{"formula": "(10-11)-oriented Nb3W2Mo2 surface", "sg": "R-3m, No. 166", "case": "7.7 Å film", "xc": "HSE06", "electronic density of states near the Fermi level (within about 0.2 eV) [states/eV per atom]": 0.700}
{"formula": "Ba3Ag5", "case": "film, in (110) orientation,, about 9 Å thick, with La for the outermost Ba", "xc": "mTASK", "electronic density of states near the Fermi level (within about 0.2 eV) [states/eV per atom]": 0.487}
{"formula": "Y5Ag", "sg": "P4/mmm", "xc": "r²SCAN+rVV10", "electronic density of states near the Fermi level (within about 0.2 eV) [states/eV per atom]": 1.511}
{"formula": "(11-20)-oriented La2PtAl surface", "sg": "R3m, No. 160", "case": "11.3 Å film", "xc": "HSE12", "electronic density of states near the Fermi level (within about 0.2 eV) [states/eV per atom]": 0.615}